At the HSE level, Ca4Fe5VO14 [Pma2] shows a theoretical smallest direct gap of 3.12 eV.